PBEsol+D3(BJ) gives monoclinic CsRbSnBr3I3 (space group No. 5) (remark: doubtful: it includes the strain energy of another functional's geometry) an enthalpy of mixing ΔH_mix from the Fmm2 end members Cs2SnBr3I3 and Rb2SnBr3I3 of 0.626 meV/atom.